Computed values

Crystal  Symmetry  Functional  r2SCAN momentum separation of the Weyl points (WPs) lying closest to E_F [Å⁻¹]
In2GePo  I-42d  r²SCAN with spin-orbit coupling  0.00